First-principles data

Q: What does r2SCAN give for Ca2MgPd4Sb3 (space group No. 115)?
A: The electrons per atom (filled shells, Pd 4d) is 9.5, the band centre from the Fermi level (filled shells, Pd 4d) is -3.35 eV, the electrons per atom (filled shells, Sb 5s) is 1.6, the band centre from the Fermi level (filled shells, Sb 5s) is -9.96 eV, the electrons per atom (filled shells, Sb 5p) is 4.0 and the band centre from the Fermi level (filled shells, Sb 5p) is -3.37 eV.

Task: estimate the r2SCAN result for CrPd6Al (space group No. 65).
Answer: electrons per atom (filled shells, Cr 3d) 4.8, band centre from the Fermi level (filled shells, Cr 3d) -1.85 eV, electrons per atom (filled shells, Pd 4d) 9.3, band centre from the Fermi level (filled shells, Pd 4d) -2.83 eV, electrons per atom (filled shells, Al 3p) 2.0 and band centre from the Fermi level (filled shells, Al 3p) -3.88 eV

Task: estimate the r2SCAN result for Pd2In (space group No. 62).
Answer: electrons per atom (filled shells, Pd 4d) 9.4, band centre from the Fermi level (filled shells, Pd 4d) -2.81 eV, electrons per atom (filled shells, In 5s) 1.1, band centre from the Fermi level (filled shells, In 5s) -6.20 eV, electrons per atom (filled shells, In 5p) 1.9 and band centre from the Fermi level (filled shells, In 5p) -3.63 eV

Task: estimate the r2SCAN result for Mg7Ni2In2 (space group Immm).
Answer: electrons per atom (filled shells, Ni 3d) 9.1, band centre from the Fermi level (filled shells, Ni 3d) -1.59 eV, electrons per atom (filled shells, In 5s) 1.5, band centre from the Fermi level (filled shells, In 5s) -5.76 eV, electrons per atom (filled shells, In 5p) 3.3 and band centre from the Fermi level (filled shells, In 5p) -2.66 eV

Q: What does r2SCAN give for Sr2CoPdIn4 (space group Amm2)?
A: The electrons per atom (filled shells, In 5p) is 2.4 and the band centre from the Fermi level (filled shells, In 5p) is -2.41 eV.

Q: What does r2SCAN give for KPaVO5 (space group No. 15)?
A: The electrons per atom (filled shells, K 3p) is 5.9, the band centre from the valence band top (filled shells, K 3p) is -13.96 eV, the electrons per atom (filled shells, Pa 6d) is 1.6, the band centre from the valence band top (filled shells, Pa 6d) is -5.73 eV, the electrons per atom (filled shells, Pa 5f) is 1.5 and the band centre from the valence band top (filled shells, Pa 5f) is -4.48 eV.

Q: What does r2SCAN give for CaPd2Sb2 (space group I4/mmm)?
A: The electrons per atom (filled shells, Pd 4d) is 9.4, the band centre from the Fermi level (filled shells, Pd 4d) is -3.32 eV, the electrons per atom (filled shells, Sb 5s) is 1.6, the band centre from the Fermi level (filled shells, Sb 5s) is -10.04 eV, the electrons per atom (filled shells, Sb 5p) is 3.7 and the band centre from the Fermi level (filled shells, Sb 5p) is -3.65 eV.

Q: What does r2SCAN give for Ir2VGa (space group P4/mmm)?
A: The electrons per atom (filled shells, Ga 4p) is 2.3 and the band centre from the Fermi level (filled shells, Ga 4p) is -5.15 eV.

Task: estimate the r2SCAN result for HfTiAu (space group P4/nmm).
Answer: electrons per atom (filled shells, Hf 5d) 3.1, band centre from the Fermi level (filled shells, Hf 5d) -2.20 eV, electrons per atom (filled shells, Ti 3d) 2.9, band centre from the Fermi level (filled shells, Ti 3d) -1.11 eV, electrons per atom (filled shells, Au 5d) 9.5 and band centre from the Fermi level (filled shells, Au 5d) -5.40 eV

Task: estimate the r2SCAN result for Zr2Pt2Zn3 (space group C2/m).
Answer: electrons per atom (filled shells, Zr 4d) 3.3, band centre from the Fermi level (filled shells, Zr 4d) -2.40 eV, electrons per atom (filled shells, Pt 5d) 9.0, band centre from the Fermi level (filled shells, Pt 5d) -3.94 eV, electrons per atom (filled shells, Zn 3d) 9.9 and band centre from the Fermi level (filled shells, Zn 3d) -7.46 eV

Task: estimate the r2SCAN result for Sc2RhZn (space group No. 225).
Answer: electrons per atom (filled shells, Sc 3d) 2.0, band centre from the Fermi level (filled shells, Sc 3d) -2.01 eV, electrons per atom (filled shells, Rh 4d) 8.4, band centre from the Fermi level (filled shells, Rh 4d) -2.69 eV, electrons per atom (filled shells, Zn 3d) 9.9 and band centre from the Fermi level (filled shells, Zn 3d) -7.43 eV

Q: What does r2SCAN give for HfTi2Ni2Pd2As4 (space group No. 6)?
A: The electrons per atom (filled shells, Hf 5d) is 3.0, the band centre from the Fermi level (filled shells, Hf 5d) is -3.38 eV, the electrons per atom (filled shells, Ti 3d) is 3.0, the band centre from the Fermi level (filled shells, Ti 3d) is -2.36 eV, the electrons per atom (filled shells, Ni 3d) is 8.9 and the band centre from the Fermi level (filled shells, Ni 3d) is -2.25 eV.